DFT (r2SCAN) predicts that Br<sub>4</sub>GaH<sub>4</sub>N in I4<sub>1</sub>/a has a field gradient Vzz at Ga of 1.21 10²¹ V/m², an asymmetry η of the gradient at Ga of 0.00, a quadrupole resonance frequency of ⁶⁹Ga of 2.50 MHz and a quadrupole coupling of ⁶⁹Ga of 4.99 MHz.

Boltzmann transport at a constant relaxation time (r²SCAN's bands fitted to HSE06's, with spin-orbit coupling) gives CuH<sub>2</sub>Rb in Immm (temperature: 600, bands: hse06, doping: 21) a peak power factor with electrons at 600 K for 10 fs of 15.4 μW/(cm K²), a peak power factor with electrons at 600 K for 10 fs along the best axis of 22.7 μW/(cm K²), a ratio of the best axis's peak power factor with electrons at 600 K to the worst axis's at that doping of 2.2, a Seebeck coefficient with 10²¹ holes per cm³ at 600 K from the bands alone of 116 μV/K, a conductivity mass with 10²¹ holes per cm³ at 600 K of 1.31 mₑ and a complexity factor with 10²¹ holes per cm³ at 600 K of 2.1.

rev-vdW-DF2 gives BiBrPo in R-3m a theoretical band gap of 0.67 eV.

r²SCAN+rVV10 predicts that B<sub>3</sub>NiW<sub>3</sub> in Cmcm has a spin polarisation of the current, negative for the minority spin of 0.0 %, a root-mean-square Fermi velocity of 5.00 10⁵ m/s, a lowest plasma frequency of any direction of 3.88 eV, a resistivity times mean free path of 14.8 10⁻¹⁶ Ω m², a resistivity times mean free path, along the best axis of 13.3 10⁻¹⁶ Ω m² and a resistivity times mean free path, along the worst axis of 16.1 10⁻¹⁶ Ω m².